DFT results

RPBE//rev-vdW-DF2 gives the reaction Co(CH3CH(CH3)NCHCHNC(CH3)CH3)(iPr-dad)* → Co(iPr-dad)* + CH3CH(CH3)NCHCHNC(CH3)CH3* on Al/Co-terminated CoAl(110) (iPr-dad: 1,4-diisopropyl-1,4-diazabutadiene) (remark: the program warned about an electronic state; the barrier may be far too high, as the path may not begin at the reactant's lowest pose) an E_TS − E_IS, with the adsorbed reactant as initial state of 0.57 eV.
rev-vdW-DF2 predicts that the reaction CHOH* → CH* + OH* on Rh(100) (remark: this method missed its lab check) has an E_TS − E_IS, with the adsorbed reactant as initial state of 0.44 eV.
RPBE//rev-vdW-DF2 predicts that the reaction Al(dmap)(CH3)* → Al(CH3)* + dmap* on Al/Cu-terminated η2-CuAl(001) (axes b < c < a) (dmap: 1-dimethylamino-2-propoxide) (remark: DFT didn't follow the whole path) has an E_TS − E_IS, with the adsorbed reactant as initial state of 0.87 eV.
optB88-vdW//rev-vdW-DF2 gives the ligand detachment step from IrO(chd)* to chd* + IrO* at the Ir(100) surface (chd: 1,3-cyclohexadiene) (remark: the same calculation in rev-vdW-DF2 missed its lab check; the barrier may be far too high, as the path may not begin at the reactant's lowest pose; DFT didn't follow the whole path; the saddle is mainly another motion than the bond's breaking) an E_TS − E_IS, with the adsorbed reactant as initial state of 1.42 eV.
RPBE//rev-vdW-DF2 gives the reaction AlH3(N(CH3)3)* → AlH3* + N(CH3)3* on Al/Ir-terminated IrAl(110) precovered with 6.8 Cl per nm² (1.02 nm² surface supercell) (remark: it may split as it lands) an E_TS − E_IS, with the adsorbed reactant as initial state of 0.36 eV.
r2SCAN+rVV10//rev-vdW-DF2 gives the dissociation of adsorbed HCOOH into adsorbed HCO and adsorbed OH on Ru(0001) bearing 1.3 1,3-cyclohexadiene molecules per nm² (1.59 nm² cell, chd: 1,3-cyclohexadiene) (remark: the same calculation in rev-vdW-DF2 missed its lab check on clean surfaces' barriers; the search may have missed a lower arrangement of the layer) an E_TS − E_IS, with the adsorbed reactant as initial state of 0.16 eV.
r2SCAN+rVV10//rev-vdW-DF2 gives the surface reaction AlH2Cl* → AlHCl* + H* on aluminum-terminated D023-ZrAl3(110) (remark: the same calculation in rev-vdW-DF2 missed its lab check) an E_TS − E_IS, with the adsorbed reactant as initial state of 0.41 eV and a transition-state energy referenced to the vapor-phase reactant of -1.99 eV.
r2SCAN+rVV10//rev-vdW-DF2 gives H abstraction from Ru(CH3CH(CH2)CH3)Cl(CO)3* yielding Ru(CH3C(CH2)CH3)Cl(CO)3* + H* on Al/Ru-terminated RuAl(110) (remark: the same calculation in rev-vdW-DF2 missed its lab check; a ligand is bound by another atom than usual; the slab's lower magnetic state isn't used) an E_TS − E_IS, with the adsorbed reactant as initial state of 1.21 eV.
optB88-vdW//rev-vdW-DF2 gives hydrogen loss from adsorbed CHCHCHC (CHCHCHC* → CCHCHC* + H*) on the Mo/Si-terminated (110) slab of tetragonal MoSi2 (remark: the same calculation in rev-vdW-DF2 missed its lab check) an E_TS − E_IS, with the adsorbed reactant as initial state of 0.85 eV.
optB88-vdW//rev-vdW-DF2 predicts that the reaction Co(iPr-amd)2* → Co(iPr-amd)* + iPr-amd* on Si-terminated CoSi2(111) precovered with 5.4 Cl per nm² (1.49 nm² cell, iPr-amd: N,N'-diisopropylacetamidinate) (remark: the same calculation in rev-vdW-DF2 missed its lab check on clean surfaces' barriers; includes a transfer of charge that depends on the cell, and is probably overstated; a lower path may have been missed) has an E_TS − E_IS, with the adsorbed reactant as initial state of 2.31 eV.
RPBE//rev-vdW-DF2 predicts that the reaction TiCpCl3* → TiCpCl2* + Cl* on Si-terminated C54-TiSi2(111) precovered with 17.6 Ti per nm² (1.36 nm² cell) (remark: the program warned about an electronic state; an adsorbed state may be short-lived; it may split as it lands) has an E_TS − E_IS, with the adsorbed reactant as initial state of 0.21 eV.
rev-vdW-DF2 gives the surface reaction [CH3][N]1[Si]2[N]([CH3])[C]12[CH3]* → cyclo[C(CH3)(NCH3)N(CH3)Si]* on the (0001) facet of Co (remark: this method missed its lab check; further bonds break past the saddle; the top lies below the separated reactants or products) an E_TS − E_IS, with the adsorbed reactant as initial state of 0.53 eV.
RPBE//rev-vdW-DF2 gives the reaction CH3OH* → CH3O* + H* on Mo(321) precovered with 1.8 acac per nm² (1.67 nm² cell, acac: acetylacetonate) (remark: the layer has a lower arrangement that the search missed) an E_TS − E_IS, with the adsorbed reactant as initial state of 1.03 eV and a reverse activation barrier from the separately adsorbed products of 2.35 eV.
RPBE//rev-vdW-DF2 gives CH2OH_ads → CHOH_ads + H_ads on aluminum-terminated Ni2Al3(10-11) an E_TS − E_IS, with the adsorbed reactant as initial state of 1.55 eV.
rev-vdW-DF2 gives formation of cyclo[CCCH2CHCCHCH2CH]* and H* from cyclo[CCHCH2CHCCHCH2CH]* on the Pt(111) facet (remark: this method missed its lab check) an E_TS − E_IS, with the adsorbed reactant as initial state of 1.02 eV.
optB88-vdW//rev-vdW-DF2 predicts that SiH3CH3(a) → CH3(a) + SiH3(a) on Si-terminated NiSi2(111) with 1.7 adsorbed PF3 per nm² (1.15 nm² surface supercell) (remark: the same calculation in rev-vdW-DF2 missed its lab check on clean surfaces' barriers) has an E_TS − E_IS, with the adsorbed reactant as initial state of 1.67 eV and a transition-state energy referenced to the vapor-phase reactant of 1.25 eV.
optB88-vdW//rev-vdW-DF2 gives CH3CC_ads → CH2CC_ads + H_ads on aluminum-terminated NiAl(100) (remark: the same calculation in rev-vdW-DF2 missed its lab check) an E_TS − E_IS, with the adsorbed reactant as initial state of 1.22 eV.
rev-vdW-DF2 predicts that the reaction CoH(PF3)4* → CoH(PF3)3* + PF3* on Co/Si-terminated CoSi(100) precovered with 20.5 Co per nm² (1.56 nm² cell) (remark: this method missed its lab check on clean surfaces' barriers; it may split as it lands; the path may rise further; only an estimate, as no saddle converged; further bonds break past the saddle) has an E_TS − E_IS, with the adsorbed reactant as initial state of 0.38 eV.
optB88-vdW//rev-vdW-DF2 gives the reaction COH* → OH* + C* on Si-terminated HfSi(210) (axes b < c < a) (remark: the same calculation in rev-vdW-DF2 missed its lab check) an E_TS − E_IS, with the adsorbed reactant as initial state of 0.58 eV.
rev-vdW-DF2 gives the reaction SiBr3I* → SiBr2I* + Br* on Si-terminated Mo5Si3(110) (remark: this method missed its lab check; DFT didn't follow the whole path) an E_TS − E_IS, with the adsorbed reactant as initial state of 0.10 eV and a transition-state energy referenced to the vapor-phase reactant of -0.69 eV.
RPBE//rev-vdW-DF2 predicts that the reaction HfCp2Cl2* → Hf(cyclo[CCHCHCHCH])CpCl2* + H* on Hf/N-terminated HfN(100) (remark: the barrier may be too low, as DFT didn't follow the whole path) has an E_TS − E_IS, with the adsorbed reactant as initial state of 0.71 eV and a transition-state energy referenced to the vapor-phase reactant of 0.10 eV.
rev-vdW-DF2 predicts that hydrogen loss from adsorbed CH3CH(CH3)NCCH2 (CH3CH(CH3)NCCH2* → CH3C(CH3)NCCH2* + H*) on the Ni/Si-terminated NiSi(010) slab with bulk axes b < a < c (remark: this method missed its lab check) has an E_TS − E_IS, with the adsorbed reactant as initial state of 0.91 eV and a transition-state energy referenced to the vapor-phase reactant of -1.99 eV.
RPBE//rev-vdW-DF2 gives the reaction Al(CH3CH(CH2)CH3)3Cl* → Al(CH3CH(CH2)CH3)2Cl* + CH3CH(CH2)CH3* on Al/Cu-terminated θ-CuAl2(101) an E_TS − E_IS, with the adsorbed reactant as initial state of 0.50 eV.
RPBE//rev-vdW-DF2 gives the reaction SiH3Cl* → SiH3* + Cl* on Ni-terminated δ-Ni2Si(100) (axes b < a < c) precovered with 2.9 CH2CHCH2 per nm² (1.05 nm² cell) (remark: the layer rearranges into a higher form than its reference, and a lower one may exist; the barrier may be too high, as the path starts above the reactants' lowest state; the barrier may be too low, as DFT didn't follow the whole path) an E_TS − E_IS, with the adsorbed reactant as initial state of 1.18 eV and a reverse activation barrier from the separately adsorbed products of 1.21 eV.
rev-vdW-DF2 predicts that the surface reaction N2_ads → 2 N_ads at the Si/Ti-terminated (0001) surface of Ti5Si3 (remark: this method missed its lab check; the program warned about an electronic state) has an E_TS − E_IS, with the adsorbed reactant as initial state of 0.70 eV and a transition-state energy referenced to the vapor-phase reactant of -1.78 eV.
RPBE//rev-vdW-DF2 gives the reaction Al(C2H5)3* → Al(C2H5)2* + C2H5* on Al-terminated γ-TiAl(110) precovered with 3.7 N(CH3)2 per nm² (1.37 nm² surface supercell) (remark: it may split as it lands; the barrier may be far too high, as the path may not begin at the reactant's lowest pose; the layer rearranges into a higher form than its reference, and a lower one may exist; getting through the layer probably has a higher barrier; the reactant is unbound in this method, so this means little) an E_TS − E_IS, with the adsorbed reactant as initial state of 1.71 eV.
optB88-vdW//rev-vdW-DF2 predicts that the reaction SiH2Cl2* → SiHCl2* + H* on Ru/Si-terminated CsCl-type RuSi(110) precovered with 3.1 PF3 per nm² (0.97 nm² cell) (remark: the same calculation in rev-vdW-DF2 missed its lab check on clean surfaces' barriers; it may split as it lands) has an E_TS − E_IS, with the adsorbed reactant as initial state of 0.23 eV.
rev-vdW-DF2 gives Al(C2H5)3* → Al(C2H5)2* + C2H5* on the Al/Rh-terminated RhAl(110) surface with 15.8 preadsorbed Al atoms/nm² (1.01 nm² surface supercell) (remark: this method missed its lab check on clean surfaces' barriers; the surface itself rearranges) an E_TS − E_IS, with the adsorbed reactant as initial state of 0.01 eV, a transition-state energy referenced to the vapor-phase reactant of -1.37 eV and an E_TS(covered) − E_TS(clean), both relative to the gas phase of 0.13 eV.